formula  symmetry  system  theory  result  expt.
Li2MgCdAs2  P-4m2  -  PET-MAD-S 1.6+D3(BJ) (machine-learned potential)  C$_{44}$ 41.52 GPa; Poisson's ratio from the Hill-averaged bulk and shear moduli 0.208; speed of sound (longitudinal, polycrystalline) 4.988 km s⁻¹; transverse elastic wave velocity in the polycrystal 3.028 km s⁻¹; θ$_D$ from the mean sound velocity 369.9 K  -
cubic RuNbAs  F$\bar{4}$3m  -  HSE06  E$_{form}$ -0.74 eV atom⁻¹  -
Sn3SeS5  R3  -0.75% uniaxial strain along [11-20]  r2SCAN+D3(BJ)  cell parameter a 6.381 angstrom; lattice parameter c 18.08 angstrom; density 4.673 g/cm³; mean nearest-neighbor separation 2.574 angstrom; minimum first-shell distance around Sn 2.559 angstrom; longest Sn–X distance (X = first-shell neighbor) 2.683 angstrom  -
orthorhombic CrSi$_2$  Fddd  -  HSE06  E$_{form}$ -0.01 eV atom⁻¹  CrSi2 (P6222): formation enthalpy = -80 kJ/mol (298 K)